DFT results

ZnF2 (100) with a Cu (001) overlayer was studied in r²SCAN+rVV10 with HSE06 band edges, where its φBn equals 1.51 eV.
I4/mmm NbPd3(001) on Pnma CaTiO3(010) was studied in r²SCAN+rVV10 with HSE06 band edges (remark: this method failed a lab check: a barrier's change between two metals on one substrate), where its φBn equals 0.245 eV and its φBp equals 3.68 eV.
Pt (111) on top of KInTe2 (110) was studied in r²SCAN+rVV10 with HSE06 band edges (remark: this method failed a lab check: a barrier's change between two metals on one substrate), where its φBn equals 0.621 eV and its φBp equals 0.989 eV.
Within r²SCAN+rVV10 with HSE06 band edges, Sb (0001) on top of MgI2 (0001) (remark: this method failed a lab check: a barrier's change between two metals on one substrate) is found to have a φBn of 1.23 eV and a φBp of 2.91 eV.
Within r²SCAN with HSE06 band edges, ErSi deposited on ZnS (110) (remark: this method failed a lab check: a barrier's change between two contacts on one III–V crystal; this method failed a lab check: a barrier's change between two nitrides or other such compounds on Si or Ge; 4f levels left out) is found to have a φBn of 1.60 eV and a φBp of 1.76 eV.
Within r²SCAN+rVV10 with HSE06 band edges, Ti (10-11) on top of ZnRh2O4 (111) (remark: this method failed a lab check: a barrier's change between two metals on one substrate) is found to have a φBn of 1.05 eV and a φBp of 1.88 eV.
Within r²SCAN+rVV10 with HSE06 band edges, Fm-3m ZrN(100) on P42/mnm MgF2(100) (remark: this method failed a lab check: a barrier's change between two metals on one substrate) is found to have a φBn of 1.49 eV and a φBp of 8.14 eV.
CaSi deposited on Si (100) was studied in r²SCAN with HSE06 band edges, where its φBn equals 0.520 eV and its φBp equals 0.599 eV.
Within r²SCAN+rVV10 with HSE06 band edges, ZnF2 (100) with a Rh (001) overlayer is found to have a φBn of 2.11 eV.
Within r²SCAN+rVV10 with HSE06 band edges, Fm-3m Ag(100) on Fm-3m NaI(100) (remark: this method failed a lab check: a barrier's change between two metals on one substrate) is found to have a φBn of 1.76 eV and a φBp of 2.70 eV.
MgTiO3 (10−14) with a Cr (110) overlayer was studied in r²SCAN+rVV10 with HSE06 band edges, where its φBn equals 0.990 eV.
Within r²SCAN with HSE06 band edges, Tb deposited on AlAs (110) (remark: this method failed a lab check: a barrier's change between two contacts on one III–V crystal; this method failed a lab check: a barrier's change between two nitrides or other such compounds on Si or Ge; 4f levels left out) is found to have a φBn of 0.516 eV and a φBp of 1.48 eV.
TaSi2 deposited on InGaP2 (110) was studied in r²SCAN with HSE06 band edges (remark: this method failed a lab check: a barrier's change between two contacts on one III–V crystal; this method failed a lab check: a barrier's change between two nitrides or other such compounds on Si or Ge), where its φBn equals 0.856 eV and its φBp equals 0.877 eV.
Au (111) on top of CuAlS2 (101) was studied in r²SCAN+rVV10 with HSE06 band edges (remark: this method failed a lab check: a barrier's change between two metals on one substrate), where its φBn equals 1.87 eV and its φBp equals 1.27 eV.
Au (111) on top of Sr2B2O5 (001) was studied in r²SCAN+rVV10 with HSE06 band edges (remark: this method failed a lab check: a barrier's change between two metals on one substrate), where its φBn equals 3.69 eV and its φBp equals 2.48 eV.
Al (111) on top of CaO (100) was studied in r²SCAN+rVV10 with HSE06 band edges (remark: this method failed a lab check: a barrier's change between two metals on one substrate), where its φBn equals 1.07 eV and its φBp equals 4.24 eV.